First-principles data

hafnium zirconate (HfZrO4) (No. 7), Ta(Hf)-Al(Zr) pair, polar orthorhombic phase, Hf and Zr in alternate (001) planes, charge +1, spin 1/2, about C1 symmetry, nucleus: Al with 6 O at 1.92 to 1.98 Å, part of the defect, 1.96 Å from the atom with the most spin
functional: DD-PBE0 on HSE06 geometries
remark: a lower, rearranged state exists; the isotropic part lacks core polarization
isotropic hyperfine parameter a for ²⁷Al: -24.7 MHz
axial part b of the aluminum-27 hyperfine interaction (A∥ = A_iso + 2b): 0.95 MHz

alpha-aluminum(III) oxide, Y(Al)-La(Al) pair, charge -1, spin 1/2, about C1 symmetry, nucleus: Al with 6 O at 1.83 to 2.01 Å, 2.98 Å from the atom with the most spin
functional: r2SCAN on HSE06 geometries
remark: the isotropic part lacks core polarization
isotropic hyperfine parameter a for ²⁷Al: 19.3 MHz
axial part b of the aluminum-27 hyperfine interaction (A∥ = A_iso + 2b): 0.39 MHz

ZrSiO4 (I41/amd), Al on Si's site next to Y on Zr's site, charge -1, spin 1/2, about Cs symmetry, nucleus: Al with 4 O at 1.70 to 1.80 Å, part of the defect, 1.8 Å from the atom with the most spin
functional: DD-PBE0 on HSE06 geometries
remark: the isotropic part lacks core polarization
isotropic hyperfine parameter a for ²⁷Al: -23.0 MHz
axial part b of the aluminum-27 hyperfine interaction (A∥ = A_iso + 2b): 1.49 MHz

wurtzite AlN (P63mc), Zr on Al's site, charge -1, spin 1, about C3v symmetry, nucleus: Al with 4 N at 1.85 to 1.92 Å, 3.35 Å from the atom with the most spin, mean of 3 alike
functional: r2SCAN on HSE06 geometries
remark: the isotropic part lacks core polarization
isotropic hyperfine parameter a for ²⁷Al: 4.09 MHz
axial part b of the aluminum-27 hyperfine interaction (A∥ = A_iso + 2b): 0.25 MHz